Simulation summary

trigonal barium actinium gold silicide (Ba$_{2}$AcAu$_{3}$Si$_{3}$) in #156 was studied in r2SCAN+rVV10, where its majority-minus-minority spin polarisation of the current equals 0.0 %, its rms electron velocity at the Fermi level equals 5.77 10⁵ m/s, its ω$_{p}$,min over all directions equals 0.51 eV, its electron mean free path–resistivity product λρ_0 equals 23.4 10⁻¹⁶ Ω m², its best-axis resistivity scaling figure of merit ρ$_{0}$ × λ equals 15.8 10⁻¹⁶ Ω m² and its highest ρλ among the transport axes equals 650.5 10⁻¹⁶ Ω m².
Within at 1064 nm, r2SCAN carried to HSE06's gap by Miller's rule, Rb2ZnTiO4 in P21 is found to have a d$_{max}$ at 1064 nm for E(2ω) ∥ E(ω) of 4.23 pm/V, a Kurtz–Perry effective NLO coefficient d$_{KP}$ at a fundamental wavelength of 1064 nm of 3.09 pm/V, a NLO FOM d²/n³ (phase-matched, 1064 nm) of 0.00 pm²/V² and a maximum phase-matched d$_{eff}$ at 1064 nm of 0.00 pm/V.
Within DFT-r2SCAN, rhombohedral lithium palladium boride (LiPd$_{2}$B) in #166 is found to have a crystallographic density D$_{x}$ of 6.95 g/cc, a formation energy with respect to competing phases of 158 meV/atom, a cohesive energy of 4.23 eV atom⁻¹ and a total DOS at the Fermi energy of 0.20 per eV per atom.
Within r2SCAN+rVV10, hexagonal Rb-Sn-Bi compound RbSnBi in #187 is found to have a crystallographic density D$_{x}$ of 5.71 g/cc, a formation energy with respect to competing phases of 14 meV/atom, a cohesive energy of 2.62 eV atom⁻¹ and a total DOS at the Fermi energy of 0.01 per eV per atom.